Compound, Symmetry, Method, Plasma energy [eV], rms Fermi velocity ⟨v_F²⟩^(1/2) [×10⁵ m/s], ρ_0λ product [×10⁻¹⁶ Ω m²], Minimum plasma energy ħω_p [eV], Highest plasma frequency ω_p in any direction [eV], Best-axis ρλ [×10⁻¹⁶ Ω m²]
Ti2ZnIn, P4/mmm, r2SCAN, 3.46, 5.52, 23.8, 2.01, 4.00, 18.6
Mg8Ir2Bi, Cm, r2SCAN, 3.62, 5.57, 22.8, 2.78, 4.11, 16.8